DFT results

Ca6TeO6(O2)3 in R-3 was studied in DFT-r2SCAN, where its mean atomic volume equals 13.6 Å3/atom.